DFT results

optB88-vdW gives Ba substituting for Sr in Sr2CaInN [P4/mmm] (1 in 12) an electronic density of states near the Fermi level (within about 0.4 eV) of 0.885 states/eV per atom.

rSCAN predicts that a neutral Na vacancy (site 3 of 4) in Na4MgSi2Se6 [C2] (supercell size: 26 atoms, reference: pure elements) (remark: doubtful: it includes the strain energy of another functional's geometry) has an E_form of 3.17 eV.

optB88-vdW gives a neutral Ge vacancy in LaRu2GeN [Cmcm] (30-atom host supercell) an electronic density of states near the Fermi level (within about 0.4 eV) of 0.624 states/eV per atom.

PBEsol+DMFT predicts that CrSb3Se6S2 [C2/m] has a largest lasting magnetic moment of any d shell in the paramagnetic regime of 2.737 Bohr magnetons and a highest instantaneous on-site magnetic moment of the d electrons of 3.082 Bohr magnetons.

r2SCAN gives substitutional As on the Sn site in TaNbSn4 [I4/mcm] (1 out of 16) an electronic density of states near the Fermi level (within about 0.4 eV) of 0.511 states/eV per atom.

HSE12s gives substitutional Au on the Zn site in Ca2Ag5Zn2 [P4/mmm] (1 out of 8) an electronic density of states near the Fermi level (within about 0.4 eV) of 0.344 states/eV per atom.

r2SCAN predicts that zinc-blende FeN [F-43m] has an electronic density of states near the Fermi level (within about 0.4 eV) of 0.615 states/eV per atom.

r2SCAN+rVV10 predicts that Cu substituting for Rh (13-fold site) in MoRh3Al2 [P4/mmm] (1 in 12) has an electronic density of states near the Fermi level (within about 0.4 eV) of 0.421 states/eV per atom.

PET-OMat-S (machine-learned potential) gives Al4GaSb3Se3 [Pmm2] a bulk modulus B0 of 32 GPa.

r2SCAN gives SrNa2Se2 [P-3m1] a cell volume per atom of 27.7 Å^3/atom.

r2SCAN gives PrAgSb2 [P4/nmm] a magnetization M of 0.51 μ_B/atom.

r2SCAN predicts that a neutral Al vacancy (site 2 of 2) in In3Al3B2N8 [Cmm2] (32-atom host supercell) has a mean outward relaxation of the nearest neighbours around the defect of 0.256 Å and a largest host-atom relaxation distance of 0.307 Å.

HSE06 gives Cu2Sn3 [P6_3/mmc] an electronic density of states near the Fermi level (within about 0.2 eV) of 0.333 states/eV per atom.

PET-OMat-S (machine-learned potential) gives Sc4TeSe3 [Pm-3m] a formation energy per atom of -1.42 eV atom⁻¹.

PBEsol gives a (001)-oriented surface of ScAgTe2 [P-42_1m] (thickness t = 13.7 Å) an electron affinity (EA) of 4.21 eV.

r2SCAN gives the (110) surface of CoPdZn2 [P4/mmm] (6.2 Å film) a surface energy σ of 1.31 J/m^2.